Computed values

formula  space group  functional  computed least direct gap by G0W0 with spin-orbit coupling [eV]  computed excess of the least direct gap over the band gap by G0W0 with spin-orbit coupling [eV]
ScNb<sub>3</sub>O<sub>6</sub> (scandium niobium oxide)  P6<sub>3</sub>22  G0W0 from r²SCAN (with r²SCAN's spin-orbit coupling added)  2.07  0.00
Cd<sub>6</sub>InSb<sub>4</sub>I<sub>3</sub>  R3  G0W0 from r²SCAN (with r²SCAN's spin-orbit coupling added)  1.15  0.00
CaHf(BO<sub>3</sub>)<sub>2</sub>  R-3  G0W0 from r²SCAN (with r²SCAN's spin-orbit coupling added)  8.26  0.00
ZnBe2Te3  Imm2  G0W0 from r²SCAN (with r²SCAN's spin-orbit coupling added)  3.33  0.47